First-principles data

crystal; symmetry; theory; electronic permittivity; lowest optical vibration at Γ [cm⁻¹]; highest vibration at Γ, with the longitudinal shift [cm⁻¹]
YLa3O6; R-3, #148; HSE06 hybrid DFT; 3.70; 77; 573